DFT results

Q: What does LDA give for rhombohedral V2CSi [#166]?
A: The avg. Fermi velocity vF is 2.846 10⁵ m/s.

Q: What does r2SCAN give for Fe3Ni [Pm-3m] (on the lattice of Fe3Pt) (remark: doubtful)?
A: The avg. Fermi velocity vF is 2.823 10⁵ m/s.